MgSrCu₂ intermetallic (P6₃/mmc, no. 194) / PET-OMAD-S (machine-learned potential) / Voigt–Reuss–Hill shear modulus 17.64 GPa / polycrystalline Young's modulus (Hill) 45.89 GPa / C11 82.96 GPa / C12 43.22 GPa / C13 16.23 GPa / C33 50.26 GPa
InBPSb (R3m, no. 160), -1.5% uniaxial strain along [0001], other dimensions held / B1WC / theoretical band gap Eg 1.24 eV